BaLaAgCl6 (P3) | hybrid DFT (HSE06) | computed energy gap: 5.25 eV
Sr3Hg6Cd5Te2 (R-3m) | r2SCAN+rVV10 | mass per unit volume: 8.71 g/cm3 | ΔE vs. competing phases: 34 meV/atom
Mo11Rh (Immm) | DFT (r2SCAN) | volume per atom: 15.5 Å^3/atom
Ga2OF2 (C2/c) | r2SCAN+rVV10 | ΔEf: -2.12 eV/atom